First-principles data

ωB97X-D3(BJ) run on the gas-phase ligand exchange SiCl4 + SiH4 → SiHCl3 + SiH3Cl finished: reaction entropy ΔS_r (298 K, 1 bar) = 29.0 J/(mol K), zero-point energy correction to the reaction enthalpy = 5.1 kJ/mol
ωB97X-D3(BJ) run on gas-phase silylation reaction NbCl5 + Si2H6 → Nb(SiH3)Cl4 + SiH3Cl finished: reaction entropy ΔS_r (298 K, 1 bar) = 17.3 J/(mol K), zero-point energy correction to the reaction enthalpy = 3.0 kJ/mol
ωB97X-D3(BJ) run on the gas-phase silylation Cu(P(CH3)3)Cp + SiH4 → Cu(P(CH3)3)(SiH3) + CpH finished: reaction entropy ΔS_r (298 K, 1 bar) = 28.9 J/(mol K), zero-point energy correction to the reaction enthalpy = 6.3 kJ/mol
ωB97X-D3(BJ) run on homogeneous gas reaction Ta(CH3)3Cl2 + SiH2 → Ta(SiH2CH3)(CH3)2Cl2 (bond insertion) finished: reaction entropy ΔS_r (298 K, 1 bar) = -148.6 J/(mol K), zero-point energy correction to the reaction enthalpy = 17.9 kJ/mol
ωB97X-D3(BJ) run on NbF5 + SiH2Cl2 → NbClF4 + SiH2ClF (gas-phase ligand exchange) finished: reaction entropy ΔS_r (298 K, 1 bar) = 12.8 J/(mol K), zero-point energy correction to the reaction enthalpy = 0.8 kJ/mol
ωB97X-D3(BJ) run on formation of MoCl3 and CH3Cl from MoCl4 and CH3 via gas-phase abstraction finished: reaction entropy ΔS_r (298 K, 1 bar) = 11.6 J/(mol K), zero-point energy correction to the reaction enthalpy = 17.9 kJ/mol
ωB97X-D3(BJ) run on SiF4 + AlH3 → SiHF3 + AlH2F (gas-phase ligand exchange) finished: reaction entropy ΔS_r (298 K, 1 bar) = 28.0 J/(mol K), zero-point energy correction to the reaction enthalpy = 5.9 kJ/mol
ωB97X-D3(BJ) run on gas-phase silylation reaction Pt(CH2CHCH2)2 + SiH4 → Pt(CH2CHCH2)(SiH3) + CH3CHCH2 finished: reaction entropy ΔS_r (298 K, 1 bar) = 75.2 J/(mol K), zero-point energy correction to the reaction enthalpy = 3.8 kJ/mol